DFT (PBEsol) predicts that Mg diffusion in bulk hcp Ru (remark: the same calculation in r2SCAN missed its lab check) has a diffusion activation energy Q, including any defect formation of 5.16 eV.
DFT (r2SCAN) gives H diffusion along the Σ7 (321)[-111] symmetric tilt grain boundary in bcc Mo (remark: this method missed its lab check) a diffusion activation energy along [-111], including any defect formation of 0.18 eV, a diffusion activation energy along [1-45], including any defect formation of 1.00 eV, an activation energy in the easiest direction minus the bulk value of 0.00 eV and a Qgb − Qv + E_seg (minimum over directions, E_seg < 0 for segregation) of -0.80 eV.